Task: estimate the r2SCAN result for S at the (11-21)[1-100] symmetric tilt grain boundary in hcp Ru (one solute atom per 0.84 nm²) (remark: not checked against measurements; the host has moments that may be an artifact).
Answer: ΔE_seg,FS from substitutional bulk Ru, solute in as-cleaved position, negative if bound -4.15 eV